Computed values

When Ag3Au2In (space group P1) is calculated with GGA-PBEsol, the calculated energy band gap is 0.00 eV.